Calculated properties

B2GP-PLYP-D3(BJ)//ωB97X-D3(BJ) predicts that gaseous SnMe2(iPr) (name: isopropyldimethyltin) (remark: not checked against measurements) has a vertical ionization energy of 6.99 eV, an adiabatic ionization energy of 6.18 eV, a vertical electron affinity of 0.97 eV, an adiabatic electron affinity of 1.64 eV and an anion vertical detachment energy of 2.02 eV.
DD-PBE0 predicts that the N_O defect in a-In-Ga-Zn-O with a cation ratio of In:Ga:Zn = 3:1:2 (where the removed O had bonds to Ga (1.85 Å), Zn (2.02 and 2.05 Å) and In (2.11 Å)) (remark: a learned potential made the glass; not checked against measurements, and a related check on crystals missed; one site in one model; includes a lasting rearrangement of the glass) has a transition level below conduction band (+1/-1) of 0.78 eV and a transition level above valence band (+1/-1) of 2.16 eV.
ωB97M-V/SMD//B3LYP-D4 predicts that the reaction of H₂SO₄ with Ge(OH)₃(OGe(OH)₃) in aqueous solution to form S(O)₂(OH)(OGe(OH)₃) and Ge(OH)₄ (un-ionized molecules at 1 M in pure water, without explicit solvation) (remark: checked against only a few measurements) has a Gibbs energy of reaction at 25 °C of -2.1 kJ/mol and an electronic energy of reaction of 1.5 kJ/mol.
r2SCAN gives interstitial oxygen in β-trisilicon tetranitride in P6₃/m (net magnetization 1 μB (q = -1), 0 μB (q = -2)) (remark: one charge is never the lowest (negative U); one vibration describes it poorly; such values missed their lab check) an effective phonon energy (charge -1, along the -1/-2 configuration coordinate) of 37 meV, a Huang Rhys factor (charge -2, from the geometry of charge -1) of 47, an effective phonon energy (charge -2, along the -1/-2 configuration coordinate) of 40 meV and an emission width at 0 K (electron capture at charge -1) of 0.48 eV.
RPBE ΔSCF on r2SCAN+rVV10 geometries gives an F atom (bonded to 2 Al of the surface) of reacted SF6 (split into F3S (on Ni) and 3 × F (on Al)) on clean (110)-oriented NiAl surface (adsorption density 1.08 nm⁻²) (remark: its lab check passed, but had no case like this; other products may be lower) a core-level F 1s binding energy (from the Fermi level, calibrated to one measured line) of 684.76 eV.
RPBE//rev-vdW-DF2 gives the ε-TaN(101̄1) surface reaction TaH₂(ad) + H(ad) → TaH(ad) + H₂(ad) (N termination) (remark: freeing the products takes more than this barrier; an earlier saddle may be higher; a reactant or product has no intact minimum) an activation barrier from the separately adsorbed reactants of 1.52 eV.
ωB97X-D3(BJ) gives the post-reactive complex for RuOF₄ + AlH₃ → RuH(O)F₃ + AlH₂F (ligand exchange, gas phase) (2S+1 = 1) a Al-F distance (bond that the reaction forms) of 1.79 Å and a Al-F Mayer bond order (bond that the reaction forms) of 0.62.
r2SCAN gives an O atom (neighbours Ga at 1.84 Å (which has 4 O), Ga at 1.88 Å (3 O), Zn at 2.03 Å (4 O), Zn at 2.37 Å (5 O); 2.85 Å from the defect) at an O vacancy (charge +1; the missing O was bonded to 1 In, 1 Ga and 2 Zn; nearest metals Ga at 1.6 Å, Zn at 1.8 Å, In at 2.6 Å, Zn at 2.8 Å and Ga at 3.4 Å) in a-InGaZnO (In:Ga:Zn = 1:3:2) (remark: a learned potential made the glass; this form is never the stable one in HSE06) a net s spin on the atom (in its PAW sphere) of 0.006 electrons and a net p spin on the atom (in its PAW sphere) of 0.054 electrons.
r2SCAN gives polar orthorhombic (Pca21) Hf0.5Zr0.5O2 with La on 6.25% of the cation sites and compensating vacancies on 1.56% of the O sites (clamped to the polar phase's (001) plane at -3% biaxial strain, in its own lowest orientation, one quasi-random Hf15Zr15La2O63 cell) (remark: not checked against measurements) a shortest edge of the pseudocubic cell of 4.925 Å, a middle edge of the pseudocubic cell of 5.139 Å and a longest edge of the pseudocubic cell of 5.356 Å.
scalar-relativistic r2SCAN gives a pair of neutral Ge and In atoms in vacuum (lowest-lying state found, measured from the free-atom dissociation limit) (remark: not checked against measurements) an interaction energy (0.3 Å apart) of 9584.0 eV, an interaction energy (0.35 Å apart) of 6433.4 eV, an interaction energy (0.4 Å apart) of 4533.2 eV, an interaction energy (0.5 Å apart) of 2295.4 eV, an interaction energy (0.6 Å apart) of 1251.2 eV and an interaction energy (0.7 Å apart) of 742.2 eV.
LAK on r2SCAN geometries predicts that an O atom (bonded to 2 Ga; 2.90 Å from the defect) at an O vacancy holding one H (charge +1; as H on metal; the missing O was bonded to 2 In and 1 Zn; nearest metals Zn at 1.9 Å, In at 2.1 Å, In at 2.3 Å, Ga at 3.2 Å and Ga at 3.3 Å) in amorphous InGaZnO₄ cooled from the melt at 270 K/ps (remark: such values missed their lab check; a learned potential made the glass) has a quadrupole coupling C_Q of ¹⁷O of 4.38 MHz.
rev-vdW-DF2 predicts that the elementary step CH₂CH(CH₂)O* + O* → CH₂CH(CH)O* + OH* on Mo(321) (remark: not checked against measurements) has a reaction energy (each species adsorbed separately) of 0.57 eV.